Computed values

magnesium barium silicide MgBaSi (space group P4/nmm) by DFT-LDA => formation energy 0.17 eV per atom
beryllium cadmium mercury sulfide BeCdHgS₃ (space group P3m1) by PET-OMat-S (machine-learned potential) => volume 22.3 Å³ per atom
lanthanum platinum palladium phosphide La₂PtPdP₂ (space group P6̄m2), (0001) plane strained biaxially by +2%, remaining dimensions unchanged by PET-OMat-S (machine-learned potential) (remark: without LO-TO splitting) => highest zone-center phonon frequency 228 cm⁻¹
Au₆CdAg intermetallic (space group Cmmm) by vdW-DF-cx => formation energy -0.09 eV per atom
wurtzite BeS, -0.75% (112̄0) biaxial strain by DFT (PBEsol) => energy relative to the unstrained cell 1.274 meV/atom, mean in-plane stress, positive in tension -1.679 GPa
AgAuSn₈ intermetallic (space group C222), -1% (100) biaxial strain by DFT (r2SCAN) => density of states within about 0.2 eV of the Fermi level 0.438 states/eV per atom, mean in-plane stress, positive in tension -0.845 GPa
InO₆SbTe (space group P312) by DFT (r2SCAN) => hole mass (harmonic mean over directions) 0.783 m_e
Cl₆CsSb (space group R3̄), -1.2% (0001) biaxial strain by DFT (r2SCAN) => volume 30.2 Å³ per atom
BeCdO2 (space group I-42d) by DFT (r2SCAN) => static dielectric constant 11.5
MnP-type SV, [001]–[100] shear strain: +0.75% by DFT (PBEsol) => density of states within about 0.2 eV of the Fermi level 0.899 states/eV per atom, energy relative to the unstrained cell 0.342 meV/atom, shear stress 1.120 GPa
titanium tantalum carbide TiTa₂C₂ (space group Immm) by DFT (PBEsol) (remark: doubtful: it relaxed to a cell whose proportions differ from the given one's by over 8%) => volume 12.5 Å³ per atom
titanium molybdenum rhenium sulfide TiMoReS₆ (space group Cm) by rVV10 (remark: without LO-TO splitting) => highest zone-center phonon frequency 402 cm⁻¹
Sr2CaGaN3 (space group P4/mmm), +3.6% shear strain between [110] and [001] by hybrid DFT (HSE06) => computed smallest direct gap 0.405 eV, energy relative to the unstrained cell 2.193 meV/atom, shear stress 1.058 GPa
sodium strontium thallium chloride NaSrTlCl₆ (space group P312) by mTASK => computed band gap 3.36 eV
ordered In₀.₄Al₀.₆N (space group I4̄m2) by DFT (PBEsol) (remark: without LO-TO splitting) => highest zone-center phonon frequency 750 cm⁻¹
L12 CrNi3 (space group Pm-3m), +2% uniaxial strain along [001] by DFT (PBEsol) => volume 10.8 Å³ per atom
ordered TiTa₀.₅Nb₁.₅ (space group P3m1) by MACE-MPA-0 (machine-learned potential) => shear modulus (Hill average) 27.06 GPa, Young's modulus (Hill average) 76.37 GPa, elastic constant C11 181.4 GPa, elastic constant C12 134.0 GPa, elastic constant C13 121.3 GPa, elastic constant C33 175.8 GPa
Ca₃Sn intermetallic (space group Pm3̄m) by WC => density of states within about 0.2 eV of the Fermi level 0.702 states/eV per atom
Cd₅HgSe₂Te₄ (space group P3m1) by TM => formation energy -0.34 eV per atom
scandium indium aluminum nitride Sc₂InAlN₄ (space group R3m), +2.25% (0001) biaxial strain by hybrid DFT (HSE06) => computed smallest direct gap 2.944 eV
Ba2RuTlO6 (space group Fm-3m), on the lattice of Ba2RuAlO6 by DFT (r2SCAN) => largest spin moment on one atom 1.675 μB
MnFePt₂Ni₈ intermetallic (space group C2/m) by DFT (PBEsol) => energy of mixing from MnPtNi4 and FePtNi4 in the Cmmm structure -0.316 meV/atom, Poisson's ratio (Hill average) 0.297, longitudinal speed of sound in a polycrystal 5.609 km/s, transverse speed of sound in a polycrystal 3.015 km/s, elastic Debye temperature 444.1 K
cesium nickel fluoride Cs₂NiF₆ (space group Fm3̄m) by DD-RSH-CAM => computed band gap 8.35 eV
ordered Mg₀.₅Zn₀.₅Se (space group P4̄m2), [100]–[001] shear strain: +0.75% by hybrid DFT (HSE06) => computed smallest direct gap 2.902 eV